Calculations on interstitial O at the (9 -5 -4 -3)/(-3 8 -5 -7) asymmetric grain boundary (77°) of hcp Ru (site no. 35 of 116 in order of increasing energy from a machine-learning potential, 1.09 solutes per nm²) with r²SCAN + Landauer transport (remark: this method missed its lab check on pure metals' clean boundaries; the solute changed the boundary's structure; it moved off that site as it relaxed) yield a solute-induced increase in specific grain boundary resistance of 0.078 fΩ m², a RA of 0.782 fΩ m², a mean electron reflection probability for incidence from the (9 -5 -4 -3) grain of 53.8 %, a mean electron reflection probability for incidence from the (-3 8 -5 -7) grain of 57.2 % and a ballistic Landauer conductance per unit area of 0.7090 ×10¹⁵ S/m². With r²SCAN + Landauer transport, we obtain for F interstitial at the asymmetric Σ75 (3 -4 0)/(2 -11 10) grain boundary in bcc Mo (52.2°) (site no. 3 of 129 in order of increasing energy from a machine-learning potential, 0.67 solutes per nm²) (remark: this method missed its lab check on pure metals' clean boundaries) a solute-induced increase in specific grain boundary resistance of 0.028 fΩ m², a RA of 0.972 fΩ m², a mean electron reflection probability for incidence from the (3 -4 0) grain of 53.7 %, a mean electron reflection probability for incidence from the (2 -11 10) grain of 53.0 % and a ballistic Landauer conductance per unit area of 0.5490 ×10¹⁵ S/m². Calculations on O impurity at an interstitial site in the Σ75 asymmetric GB of fcc Cu, θ = 52.2°, (3 -4 0)/(2 -11 10) (site no. 2 of 96 in order of increasing energy from a machine-learning potential, 1.04 solutes per nm²) with r²SCAN + Landauer transport (remark: this method missed its lab check on pure metals' clean boundaries) yield a solute-induced increase in specific grain boundary resistance of 0.109 fΩ m², a RA of 0.305 fΩ m², a mean electron reflection probability of 26.3 % and a ballistic Landauer conductance per unit area of 0.8611 ×10¹⁵ S/m².